compound	symmetry	functional	remark	result
BaSrMnSe3	Cmcm, No. 63	r2SCAN+rVV10	elastically unstable	elastic constant (C11) 79.8 GPa; elastic constant (C12) 29.4 GPa; elastic constant (C13) 14.8 GPa; elastic constant (C22) 53.3 GPa; elastic constant (C23) 16.1 GPa; elastic constant (C33) 51.8 GPa
TiVRhIn	F-43m	DFT (r2SCAN)	-	mean Bader charge (Ti) 1.26 e; mean Bader charge (V) 0.53 e; mean Bader charge (Rh) -1.63 e; mean Bader charge (In) -0.15 e
La3PdPt2Sn3	P-62m, No. 189	DFT (r2SCAN)	-	electrons per atom (filled shells, La 5d) 2.1; band centre from the Fermi level (filled shells, La 5d) -2.84 eV; electrons per atom (filled shells, La 4f) 0.2; band centre from the Fermi level (filled shells, La 4f) -2.23 eV; electrons per atom (filled shells, Pd 4d) 9.2; band centre from the Fermi level (filled shells, Pd 4d) -3.71 eV
Ta3Mo4Cr	P4/mmm, No. 123	DFT (r2SCAN)	-	electrons per atom (filled shells, Ta 5d) 3.9; band centre from the Fermi level (filled shells, Ta 5d) -2.24 eV; electrons per atom (filled shells, Mo 4d) 5.3; band centre from the Fermi level (filled shells, Mo 4d) -2.24 eV; electrons per atom (filled shells, Cr 3d) 5.1; band centre from the Fermi level (filled shells, Cr 3d) -1.87 eV
Ag6InGa12	R-3m	DFT (r2SCAN)	-	colour CIELAB (L*) 92; colour CIELAB (a*) -1; colour CIELAB (b*) 1; colour CIELAB (C*) 1
Ca3Al2Ge4	C2/m, No. 12	DFT (r2SCAN)	metallic, and in good metals electrons carry most of the heat	bulk over shear modulus 1.49; longitudinal sound speed 5.28 km/s; transverse sound speed 3.14 km/s; mean sound speed 3.48 km/s; Debye temperature 368 K; minimum lattice thermal conductivity 0.81 W/(m K)
CsAuUTe3	Cmcm, No. 63	r2SCAN+rVV10	-	net moment 0.0 μB/atom
In5GaSn	Imma	DFT (r2SCAN)	-	absorption of a small sphere in water (400 to 700 nm) 4.0 μm²/μm³; absorption of a small sphere in water (700 to 1350 nm) 0.95 μm²/μm³
Pb4ZrTi3O12	I4mm, No. 107	DFT (r2SCAN)	-	electrons per atom (filled shells, Ti 3d) 2.0; band centre from the valence band top (filled shells, Ti 3d) -3.47 eV; electrons per atom (filled shells, O 2p) 4.9; band centre from the valence band top (filled shells, O 2p) -2.72 eV
HfZrIr2Sb2	Pm, No. 6	hybrid DFT (HSE06)	-	calculated least direct gap 2.03 eV; calculated band gap with spin-orbit coupling 1.87 eV; calculated least direct gap with spin-orbit coupling 1.87 eV
Sr2PdSi	R3m, No. 160	r2SCAN+rVV10	-	energy of formation -0.6 eV/atom
MgPuI6	P-31m, No. 162	r2SCAN+rVV10	-	mean Bader basin volume (Mg) 6.4 Å³; mean Bader basin volume (Pu) 21.0 Å³; mean Bader basin volume (I) 49.6 Å³